Simulation summary

## gas-phase abstraction Ti(CH3CH(CH3)O)4 + OH → Ti(CH3CH(CH2)O)(CH3CH(CH3)O)3 + H2O
r2SCAN-D4//ωB97X-D3(BJ) results
remark: the same calculation in ωB97M-V missed its lab check on activation energies
enthalpy of the doublet transition state relative to the separated reactants at 298 K: -49.1 kJ/mol

## H3O⁺-promoted hydrolysis of the Ge–O bond of the SiGe oxide model cluster GeF3-OSiH3 in water, associative attack at 1 molar etchant, with 3 more water molecules included explicitly
ωB97M-V/SMD//B3LYP-D4 results
remark: this method missed its lab check
electronic energy of adduct IM1 with respect to the separated reactants: -67.2 kJ/mol
relative electronic energy of TS2 (Ge–O bond forming, separated reactants = 0): -54.5 kJ/mol
ΔEel(separated reactants → adduct IM2): -87.9 kJ/mol
third-step (H transfer) transition-state electronic energy relative to the reactants at infinite separation: -58.2 kJ/mol
electronic energy of the adduct (third intermediate) referenced to the infinitely separated reactants: -82.5 kJ/mol
relative electronic energy of the H-transfer transition state TS4 (separated reactants as zero): -77.2 kJ/mol

## reduced-density amorphous SiO2, reaction Si-O + H2 → Si-H + H-O of one molecule with one Si-O bond, single typical site: bond length 1.62 Å, Si under attack with 4 O neighbors, departing O with 2 Si neighbors and a bond angle of 129°
rev-vdW-DF2 on r2SCAN+rVV10 geometries results
remark: not checked against measurements; the glass is a bond-switching model
energy of the pre-reaction complex relative to the gas-phase molecule and the bare glass: -0.09 eV

## the second intermediate in the aqueous cleavage of the Si-N bond of Si(NH2)(OH)2-NHSiH3 (a cluster model of silicon nitride) by HF2⁻ with NH4⁺, 3 further explicit waters, etchant at 1 mol/L, its parts already together, associative path; at this point: adduct
ωB97M-V/SMD//B3LYP-D4 results
Wiberg bond index of the Si–N bond to the leaving group: 0.45
q_IAO(central Si): 1.89 e
partial charge on the leaving nitrogen from intrinsic atomic orbital analysis: -0.93 e
Wiberg index of the Si–F bond just formed: 0.57

## the first transition state in the aqueous cleavage of the Si-N bond of Si(NHSiH3)(NH2)2-NHSiH3 (a cluster model of silicon nitride) by two HF, 3 further explicit waters, etchant at 1 mol/L, its parts already together, associative path; at this point: Si-F forms and H transfer
B3LYP-D4/C-PCM results
Si–N(leaving group) distance: 1.705 angstrom
imaginary frequency magnitude: 66 1/cm
bond-forming Si–F distance: 2.567 angstrom
angle between the forming bond and the leaving-group bond: 79 deg

## c-BN, pair made of a hydrogen interstitial and a magnesium dopant on a boron site (H_i–Mg_B), charge -1, spin 1/2, about C3v symmetry, nucleus: N with 4 B at 1.56 to 1.59 Å, 3.14 Å from the atom with the most spin, mean of 3 alike
PBEsol on HSE06 geometries results
remark: this charge is never the stable one
¹⁴N Fermi contact hyperfine constant: 9.08 MHz
axial part b of the ¹⁴N hyperfine interaction (A∥ = a_iso + 2b): 0.21 MHz
spin-up minus spin-down electron count in the atom's Voronoi cell: 0.004 electrons

## Cl-doped amorphous In-Zn-O (one Cl_O, In:Zn = 1:2), mean across sites
DD-PBE0 results
remark: a learned potential made the glass; not checked against measurements; the sites that gave a value needn't be typical
reaction energy for filling the oxygen vacancy with ½Cl2 (charge state +2 → +1, Fermi level at the CBM, negative if favorable): -2.31 eV

## InP, rhenium dopant on an indium site (Re_In), net magnetization 2 μB (q = +2), 1 μB (q = +1)
HSE06 results
remark: such values missed their lab check
PL band width W(0 K) for electron capture by the +2 state: 0.12 eV

## amorphous SiCN:H with a hydrogen content of 21 at.% (simulation cell Si46N32C26H28), reaction Si-H + HCl → Si-Cl + H2 of one molecule with one Si-H bond, at the bond giving the lowest saddle point located
r2SCAN+rVV10 results
remark: barely checked against measurements; the glass is a bond-switching model; this glass's gap and easiest reactions may be those of defects; probably about 0.2 eV too low, to judge by coupled cluster on molecules
barrier to reaction from the molecule's energetically most favourable state beside the bond: 1.00 eV

## bare Ru(0001), band of the symmetric N-C stretch of CH3 bonded to N (4 modes per cell) at the reacting site after the step Hf(NMe2)4 → Hf(NMe2)3* + NMe2*, 1.0 nm² cell
r2SCAN+rVV10 results
remark: not checked against measurements; the product may have lower forms
integrated IR absorption intensity per cell, polarised along the surface normal: 49 km/mol

## gaseous InMe(NCO), name: (isocyanato)(methyl)indium
binary-encounter-Bethe (BEB) theory on G0W0 levels//ωB97X-D3(BJ) results
remark: not checked against measurements
total ionisation cross section σ_ion for 10 eV electrons: 0.218 Å²
total ionisation cross section σ_ion for 12 eV electrons: 0.758 Å²
total ionisation cross section σ_ion for 15 eV electrons: 1.88 Å²
total ionisation cross section σ_ion for 20 eV electrons: 4.43 Å²
total ionisation cross section σ_ion for 30 eV electrons: 8.08 Å²
total ionisation cross section σ_ion for 50 eV electrons: 11.5 Å²

## tetragonal HfO2, gold interstitial (Au_i)
DD-RSH-CAM results
remark: this charge state isn't settled
Au–O nearest-neighbour bond length for charge +4: 1.95 angstrom
Au–O nearest-neighbour bond length for charge +3: 1.94 angstrom
Au–O nearest-neighbour bond length for charge +1: 2.27 angstrom
Au–O nearest-neighbour bond length for charge -1: 2.50 angstrom
Au–O nearest-neighbour bond length for charge -3: 2.47 angstrom

## N2H4 + I → NH2NH + HI reaction with all species adsorbed on Cu(111)
harmonic transition-state theory on r2SCAN+rVV10//rev-vdW-DF2 results
remark: the same calculation in rev-vdW-DF2 missed its lab check on barriers; the path's real top is probably higher; only an estimate, as no saddle converged
log10 of the reverse rate coefficient in s⁻¹ per surface site at 300 °C, for unit coverages of the reacting species: 12.1

## aqueous [Cu(C5H8NO2)(H2O)4]⁺, octahedral, doublet, ligand bound by 1 amine N and 1 carboxyl O; ligand, in any protonation state: L-prolinate
ωB97M-V/SMD//B3LYP-D4 with no outer waters results
Cu–O(carboxy) WBI: 0.24
Wiberg bond order of the Cu–N(amine) bond: 0.27
min. Cu–O(aqua) Wiberg bond order (WBO): 0.06
largest Cu–O(water) Wiberg bond index: 0.15

## amorphous In-Ga-Zn oxide (In:Ga:Zn = 2:3:1), O atom (bonded to 2 In and 1 Zn; to 3 In without the defect; 1.66 Å from the defect) at interstitial H (charge -1; as a hydroxyl; nearest metals Zn at 2.2 Å, In at 2.4 Å, In at 2.6 Å, In at 2.8 Å and Ga at 3.3 Å)
LAK on r2SCAN geometries results
remark: such values missed their lab check; a learned potential made the glass; metals trap two of the electrons, and in HSE06 such forms are almost never as stable as charge +1
oxygen-17 quadrupolar coupling C_Q: 4.09 MHz

## the reaction CH3C(C)NCCHN* → CH3C(C)NC* + HCN* on Al/Co-terminated CoAl(110) precovered with 2.2 I per nm², 0.91 nm² cell
rev-vdW-DF2 results
remark: not checked against measurements
surface reaction energy ΔE, each adsorbate in its own cell: -0.54 eV

## wurtzite AlN (space group P63mc), Hf on Al's site next to Mg on Al's site, charge +1, spin 1/2, about Cs symmetry
r2SCAN on HSE06 geometries results
combined contribution of all aluminum atoms to the net spin magnetisation: -0.01 electrons
combined contribution of all hafnium atoms to the net spin magnetisation: 0.00 electrons
combined contribution of all magnesium atoms to the net spin magnetisation: 0.02 electrons
combined contribution of all nitrogen atoms to the net spin magnetisation: 0.98 electrons

## the aqueous cleavage of the Ge-Se bond of GeH2(OH)-SeGeH3 (a cluster model of GeSe) by OH⁻, 3 further explicit waters, etchant at 1 mol/L, direct path with no adduct
r2SCAN-D4/SMD//B3LYP-D4 results
remark: this method missed its lab check
Gibbs free energy barrier at 25 °C (largest rise from the reactants or any preceding minimum): 32.6 kJ/mol
base-10 logarithm of the per-bond Eyring rate in s⁻¹ at 25 °C and an etchant concentration of 1 mol L⁻¹: 7.1

## perovskite CaTiO3 with 1 Zn and 2 Nb both substituting for Ti per 8 formula units, most stable configuration found, fully relaxed, P1 symmetry, pseudocubic a ≤ b ≤ c
r2SCAN+rVV10 results
remark: not checked against measurements; includes local shifts around the defects
average Ti polar off-centering along a: 0.024 angstrom
average polar displacement of Ti along b: 0.008 angstrom
mean polar off-centring of titanium along the c axis: 0.045 angstrom

## non-crystalline In-Zn oxide of metal composition In:Zn = 1:3, O atom (bonded to 1 In and 3 Zn; 3.13 Å from the defect) at an O vacancy (charge 0; the missing O was bonded to 2 In and 1 Zn; nearest metals Zn at 1.2 Å, In at 1.9 Å, In at 2.1 Å, Zn at 3.2 Å and Zn at 3.4 Å)
r²SCAN results
remark: not checked against measurements; a learned potential made the glass; with the core hole its sign may differ
O 1s XPS binding energy shift (initial-state approximation) referenced to the mean of all O sites in the defect-free film: 0.04 eV
O 1s binding energy shift in the initial-state approximation, relative to the same atom without the defect: 0.15 eV

## conversion of S(O)2(OH)(OOH) and GeH(SiH3)3 to H2SO4 and Ge(OH)(SiH3)3 in an aqueous medium, solutes in molecular (undissociated) form, 1 M in pure water, implicit solvation only
ωB97M-V/C-PCM//B3LYP-D4 results
remark: checked against only a few measurements
reaction Gibbs energy ΔrG at 25 °C: -355.6 kJ/mol

## pristine Ni(111), ordered monolayer of the thiol C11H24S (R-SH → RS* + ½ H2, R = undecyl)
BEEF-vdW on rev-vdW-DF2 geometries results
remark: this kind of calculation missed its lab check
surface coverage that minimizes the energy per molecule (out of 3.85, 4.81 and 5.5): 3.85 molecules/nm²

## Al3Ru2 (space group I4/mmm), freestanding nanowire (growth direction [100], diameter 0.63 nm), 7 atoms/cell, cell formula Al4Ru3
PBEsol on rescaled r2SCAN geometries results
remark: its moments gain little, and may vanish with more k-points
Fermi-level DOS per atom: 1.13 states/(eV atom)

## bond scission in CH2CCCCH2* to give CH2CC* and CH2C* on the ScSi(010) facet
non-spin-polarized r2SCAN+rVV10//rev-vdW-DF2 results
remark: the same calculation in rev-vdW-DF2 missed its lab check; these minima needn't be the lowest
ETS − E_min, with min the local minimum just before the transition state: 1.167 eV
transition-state energy relative to the local minimum just after it on the reaction path: 0.737 eV

## amorphous CaMgSi2O6, one N2 molecule, at one cell's bottleneck, in a ring of 1 Ca, 1 Mg, 3 Si and 5 O atoms, centred 1.49 Å from the nearest atom of the undisturbed glass, closest contact N to O 2.34 Å, at the transition state
r2SCAN+rVV10 results
remark: a learned potential made the glass; bonds of the glass change; a lower path may be missing
net Bader charge on the molecule: -0.19 e
intramolecular bond length: 1.120 angstrom
maximum atomic displacement of the glass: 1.24 angstrom
strain energy of the glass network: 1.83 eV
residual network strain energy once the penetrant is removed: 0.11 eV

## rutile (TiO2), tungsten dopant on a titanium site (W_Ti), charge 0, spin 1, about Cs symmetry, nucleus: O with 2 Ti at 1.96 to 2.02 Å and 1 W at 1.98 Å, 3.47 Å from the atom with the most spin, mean of 2 alike
PBEsol on HSE06 geometries results
isotropic ¹⁷O HFCC: 0.58 MHz
electron–nuclear dipolar coupling constant T for ¹⁷O (A∥ = A_iso + 2T): -2.41 MHz
¹⁷O CQ: -1.32 MHz
spin-up minus spin-down electron count in the atom's Voronoi cell: 0.038 electrons

## wurtzite ZnO (0001) slab model (space group P63mc, 7 cation layers, no substrate), 2×2 cell, with 2 × (OH⁻ added on the positive face and H⁺ added on the negative face), doped with 2 N for O and 1 O vacancy per 36 Å² cell, dopants in the outermost cation layer at the polarization's positive face
r2SCAN+rVV10 results
remark: this method missed its lab check; unsure, as the film's gap is nearly or fully closed in r2SCAN+rVV10 with the dopants in the middle
energy of segregation from the center of the slab (negative if exothermic): -1.994 eV per N

## α-Al2O3 (space group R-3c), pair made of the aluminum vacancy and an yttrium dopant on an aluminum site (V_Al–Y_Al), charge -3, atom: O with 2 Al at 1.71 to 1.79 Å and 1 Y at 1.98 Å, 2.0 Å from the defect
r2SCAN ΔSCF results
remark: such values missed their lab check
O 1s binding energy shift with respect to the pristine bulk: -2.52 eV
initial-state component of the oxygen 1s XPS chemical shift, referenced to the defect-free host: -2.56 eV
core-hole screening component of the oxygen 1s XPS chemical shift vs. the defect-free crystal: 0.04 eV

## non-crystalline Ga-Zn oxide of metal composition Ga:Zn = 5:1, O atom (neighbours Ga at 1.86 Å (which has 4 O), Ga at 1.91 Å (4 O), Ga at 2.06 Å (5 O); 1.6 Å from the defect) at an O vacancy (charge +2; the missing O was bonded to 2 Ga and 1 Zn; nearest metals Ga at 2.0 Å, Ga at 2.1 Å, Zn at 2.5 Å, Ga at 3.6 Å and Zn at 3.7 Å)
r2SCAN ΔSCF results
remark: not checked against measurements; a learned potential made the glass; without the cell's charged background, about 0.2 eV higher per unit of positive charge
O 1s binding energy relative to the average for oxygen in the defect-free film: 0.74 eV

## gaseous MnCp(C2Me2)(CO), name: (2-butyne)(carbonyl)(cyclopentadienyl)manganese
ωB97M-V//ωB97X-D3(BJ) results
remark: not checked against measurements; a ground state's spin is unsure
vertical ionisation energy (VIE): 6.41 eV
AIE: 6.22 eV

## Cl-terminated Si0.5Ge0.5(100)-(2×1) (one Cl per dimer atom), surface Si atom (bonded to 2 Si and Ge, and to F of the adsorbate; 3.3 Å below the adsorbate-free surface's top heavy atom) beside reacted ClF3 (split into Cl (on Si) and 3 × F (on Si)), 0.82 nm⁻² coverage
r2SCAN ΔSCF on r2SCAN+rVV10 geometries results
remark: one random arrangement of the alloy; other products may be lower
Si 2p3/2 BE (vs. E_vac of the adsorbate-free surface, one-point calibration to experiment): 106.31 eV
Si 2p3/2 core-level shift with respect to the substrate line: 1.00 eV
Si 2p3/2 XPS shift due to initial-state effects, measured from the substrate's own peak: 0.62 eV
ΔBE_final(Si 2p3/2) vs. substrate peak: 0.38 eV

## GaN, gold dopant on a gallium site (Au_Ga), charge +1, spin 3/2, about C3v symmetry, nucleus: Ga with 4 N at 1.94 to 1.95 Å, 5.52 Å from the atom with the most spin, mean of 3 alike
DD-PBE0 on HSE06 geometries results
remark: the isotropic part lacks core polarization
⁶⁹Ga isotropic hyperfine coupling: -2.44 MHz
dipolar hyperfine coupling T(⁶⁹Ga) (A∥ = A_iso + 2T): 0.14 MHz